First-principles data

Calculations on Ge1 Si1 Ti1 Zr1 [#25] (+3% axial strain in the [100] direction) with PBEsol yield a cell parameter a of 3.881 Å, a b-axis length of 3.785 Å, a unit-cell edge length c of 4.528 Å, a density of 5.988 g cm⁻³, a mean nearest-neighbour (NN) spacing of 2.710 Å and a distance from germanium to the closest atom in its first coordination shell of 2.710 Å.
Calculations on bazirite (BaZrSi3O9) (-1.5% (0001) biaxial strain) with PBE yield a cell parameter a of 6.744 Å, a unit-cell edge length c of 10.27 Å, a density of 3.750 g cm⁻³, a mean nearest-neighbour (NN) spacing of 1.746 Å, a distance from oxygen to the closest atom in its first coordination shell of 1.625 Å and a first-shell O bond distance (max.) of 1.653 Å. As measured, unstrained BaZrSi3O9 (benitoite structure, P-6c2) has a = 6.755, c = 9.98 Å (X-ray powder diffraction) and a density of 3.85 g/cm³ (X-ray density, X-ray powder diffraction).
Calculations on GaAlS3 [Cc] (-0.75% biaxial strain in the (001) plane) with r2SCAN yield a cell parameter a of 11.18 Å, a b-axis length of 6.417 Å, a unit-cell edge length c of 7.034 Å, a density of 2.965 g cm⁻³, a mean nearest-neighbour (NN) spacing of 2.227 Å and a distance from aluminum to the closest atom in its first coordination shell of 2.180 Å.
With LDA, we obtain for Fe1 Na3 O4 [#31] (-0.8% (001) biaxial strain) a cell parameter a of 8.744 Å, a b-axis length of 4.607 Å, a unit-cell edge length c of 4.670 Å, a density of 3.333 g cm⁻³, a mean nearest-neighbour (NN) spacing of 1.911 Å and a distance from oxygen to the closest atom in its first coordination shell of 1.685 Å.
With PBEsol, we obtain for Pb3SnTi2O9 [P4mm] (-1.5% biaxial strain in the (001) plane) a cell parameter a of 3.884 Å, a unit-cell edge length c of 13.07 Å, a density of 8.255 g cm⁻³, a mean nearest-neighbour (NN) spacing of 2.032 Å, a distance from oxygen to the closest atom in its first coordination shell of 1.767 Å and a first-shell O bond distance (max.) of 2.441 Å.
Calculations on Ba4 Ca1 O15 Zr5 [#65] (-2% axial strain in the [001] direction) with PBE yield a cell parameter a of 5.985 Å, a b-axis length of 29.85 Å, a unit-cell edge length c of 4.125 Å, a density of 5.793 g cm⁻³, a mean nearest-neighbour (NN) spacing of 2.256 Å and a distance from barium to the closest atom in its first coordination shell of 2.949 Å.
With r2SCAN, we obtain for O4 Ti1 Zr1 [#47] (-1% axial strain in the [001] direction) a cell parameter a of 3.137 Å, a b-axis length of 6.683 Å, a unit-cell edge length c of 6.662 Å, a density of 4.829 g cm⁻³, a mean nearest-neighbour (NN) spacing of 2.004 Å and a distance from zirconium to the closest atom in its first coordination shell of 2.027 Å. When unstrained O4 Ti1 Zr1 (orthorhombic, Pbcn) is measured, the density is 5.15 g/cm³ (theoretical density from unit cell).
Calculations on Nb3 Zr1 [#65] (-2.4% (001) biaxial strain) with PBEsol yield a cell parameter a of 3.219 Å, a b-axis length of 4.664 Å, a unit-cell edge length c of 9.707 Å, a density of 8.431 g cm⁻³, a mean nearest-neighbour (NN) spacing of 2.809 Å and a distance from zirconium to the closest atom in its first coordination shell of 2.833 Å.